Simulation summary

PET-MAD-S 1.6 (machine-learned potential) run on InB2AsSb2 (I-4m2, #119) finished: formation energy from the elements = 0.23 eV atom⁻¹
HSE06 run on B1 strontium sulphide finished: calculated band gap E_g = 3.44 eV [experimental value: band gap 4.3 eV (rock salt, indirect)]
PBE run on PbMgFeH6 (F-43m, #216), at a pressure of 8 GPa finished: calculated band gap E_g = 0.43 eV
PBE run on LaMn4In8 (I4/mmm, #139) finished: calculated band gap E_g = 0.00 eV
LDA (VWN) run on RhPt2 (Immm, #71) finished: calculated band gap E_g = 0.00 eV
SevenNet-0 (machine-learned potential) run on Hg4S2SeTe (Pmmm, #47) finished: lowest zone-centre optic mode frequency (negative when imaginary) = -162.8 cm-1
PBEsol run on SrRuN2 (P4/nmm, #129), cell parameters taken from SrSnN2 finished: DOS near E_F (about ±0.2 eV) = 0.736 states/eV per atom
PBE run on stannite copper manganese tin selenide (I-42m, #121), under +3.6% shear between [001] and [100] finished: DOS near E_F (about ±0.2 eV) = 0.194 states/eV per atom, spin polarization around the Fermi energy = 7.99 %, maximum local spin moment = 4.571 Bohr magnetons